Computed values

| compound | symmetry | case | method | remark | result |
|---|---|---|---|---|---|
| gas-phase DI channel e⁻ + GaH2Cl → 2e⁻ + GaHCl⁺ + H | - | - | ωB97M-V//ωB97X-D3(BJ) | not checked against measurements | thermochemical threshold energy at 0 K 10.81 eV |
| amorphous HfO2 with 6.7 OH per nm², carrying the product of O-H* + RuO4 → O-RuO3(OH)* | - | reaction RuO3(OH)* + H2 → RuHO2(OH)2*, 1.19 nm² of surface per supercell | rev-vdW-DF2//r²SCAN+rVV10 | not checked against measurements; its electronic state is in doubt; one patch of a glass that a learned potential made; other bonds change too | activation barrier (from the adsorbed state) 2.00 eV; transition-state energy (relative to the separated reactants) 1.88 eV |
| a 3-atom Ti cluster on bare ZrN(100) | - | lowest flat-lying form | r²SCAN+rVV10 | - | shortest Ti-Ti distance within the cluster 2.74 Å; shortest distance to a surface N atom 1.95 Å; net Bader charge on the cluster 0.80 e; net Hirshfeld spin moment on the cluster 3.3 μB; adhesion energy against the free cluster frozen in this shape (positive if bound) 8.80 eV |
| homogeneous gas-phase protolytic reaction between SiHCl3 and HN(CH3)2 producing SiHCl2N(CH3)2 and HCl | - | - | r²SCAN-D4//ωB97X-D3(BJ) | - | reaction enthalpy at 298 K 17.6 kJ/mol |
| amorphous HfF4 | - | reaction Hf(OCH3)* + F* + Si(CH3)3(OCH3)(g) → Hf(OCH3)2* + SiF(CH3)3(g) at a top Hf atom (originally bonded to 6 F), periodic surface cell, 1.39 nm² in area | ωB97M-V//r²SCAN+rVV10 | not checked against measurements; one site of one small amorphous model | reaction energy of the ligand's uptake -0.47 eV |
| B3-type AlN with cation-site occupancies of 8.33% Ca and 8.33% Zr | - | zero pressure, one Al40Ca4Zr4N48 SQS | r²SCAN+rVV10 | - | volume per cation site 22.54 Å³ |
| monoclinic (P21/c) Hf0.5Zr0.5O2 with Al on 6.25% of the cation sites and compensating vacancies on 1.56% of the O sites | - | clamped to the polar phase's (111) plane at -2% biaxial strain, in its own lowest orientation, one quasi-random Hf15Zr15Al2O63 cell | HSE06 on r²SCAN+rVV10 geometries | not checked against measurements; the polar phase is strongly distorted; the monoclinic phase is strongly distorted | highest filled level relative to the polar Pca21 film's (aligned at the anions) -0.10 eV; lowest empty level relative to the polar Pca21 film's (aligned at the anions) 0.21 eV |
| rutile-type TiO2 | - | (101) thin film, in-plane strain 50% of that for lattice matching to RuO2, film space group P21/c | GGA-PBEsol | not checked against measurements | strain energy relative to the stress-free cell 4.4 meV per formula unit; mean in-plane stress (positive if tensile) -2.7 GPa; strain imposed on the film's plane through the basal lattice constant (positive if tensile) -1.38 %; strain imposed on the film's plane through lattice constant c (positive if tensile) 2.63 % |
| the gas-phase dissociation SiF2ClBr⁻ → SiF2Cl⁻ + Br | - | - | ωB97M-V//ωB97X-D3(BJ) | not checked against measurements | dissociation energy at 0 K 2.06 eV |
| β-Ga2O3(010) slab in vacuum (10 cation layers, bulk space group C2/m) | - | 2 adsorbed H2O per face per 69 Å² surface unit cell, indices based on a 12.2 × 3.0 × 5.8 Å unit cell | r²SCAN+rVV10 | not checked against measurements; sensitive to the arrangement of H | magnitude of the difference between its faces' vacuum levels 0.00 eV |
| Ir | #225 | Cu substituting for Ir at an intrinsic stacking fault (ISF) on (111) | RPBE on r²SCAN geometries | not checked against measurements | segregation energy (on the site nearest the fault plane, negative if bound) -0.260 eV |
| aqueous cleavage of the Si-O bond of Si(OSiH3)F2-OSiH3 (a cluster model of SiO2) by water (helped by NH4⁺) | - | 3 added explicit waters, c(etchant) = 1 mol/L, along the associative path | r²SCAN-D4/SMD//B3LYP-D4 | this method missed its lab check | Gibbs energy of the fourth intermediate relative to the separated reactants (adduct, 25 °C) 47.9 kJ/mol; Gibbs energy of the fourth transition state relative to the separated reactants (Si-O breaks, 25 °C) 52.2 kJ/mol; Gibbs energy of the product complex relative to the separated reactants (25 °C) 30.4 kJ/mol |